{"compound": "monoclinic ZnBeTeS", "space_group": "Cm, monoclinic", "method": "HSE06", "remark": "doubtful: it includes the strain energy of another functional's geometry", "energy of mixing from BeZnS2 and BeZnTe2 in the Cm structure [meV/atom]": 65.54}